First-principles data

HSE06 hybrid DFT predicts that a (0 1 0)-oriented Na$_{2}$PtS$_{2}$ surface in Immm (9.9 Å film) has an E$_{vac}$ − E$_{CBM}$ of 4.53 eV.

vdW-DF2 predicts that a neutral S vacancy (site 1 of 4) in a sheet of Hf$_{3}$PtS$_{8}$ (36-atom cell) has an E$_{vac}$ − E$_{CBM}$ of 5.74 eV.

rVV10 predicts that a two-dimensional (2D) nanosheet of BiInSb$_{2}$Se$_{6}$ in Cm (2 layers) (remark: doubtful) has an E$_{vac}$ − E$_{CBM}$ of 5.03 eV.

DFT (PBEsol) predicts that a (11$\bar{2}$0)-oriented SrSnO$_{3}$ surface in R$\bar{3}$c (5.8 Å film) has an E$_{vac}$ − E$_{CBM}$ of 3.86 eV.

r2SCAN meta-GGA gives a (1 0 0)-oriented Ni$_{5}$O$_{8}$ surface in C2/m (4.5 Å film) (remark: not the ground state) an E$_{vac}$ − E$_{CBM}$ of 4.96 eV.

rSCAN gives a (0 1 0)-oriented ordered Sn$_{0.75}$Ge$_{0.25}$O$_{2}$ surface in Immm (9.9 Å film) an E$_{vac}$ − E$_{CBM}$ of 6.62 eV.

HSEsol gives a (11$\bar{2}$0)-oriented InAl$_{3}$N$_{2}$P$_{2}$ surface in P3m1 (8.8 Å film) an E$_{vac}$ − E$_{CBM}$ of 3.96 eV.

TASK predicts that a (1 1 0)-oriented HfNH surface in F$\bar{4}$3m (8.7 Å film) has an E$_{vac}$ − E$_{CBM}$ of 1.71 eV.